First-principles data

Crystal  Space group  Case  Functional  Remark  Result
CaCuAl  -  (100) film, about 14 Å thick (on the ordered crystal's own axes), with Pt for the outermost Cu  r2SCAN meta-GGA  -  calculated energy band gap 0.00 eV
Ti2Br3ClI2  Pm  -  N12  doubtful: it includes the strain energy of another functional's geometry  TiBr2I–TiCl2I mixing energy (Cmcm endmembers as reference) -2.572 meV atom⁻¹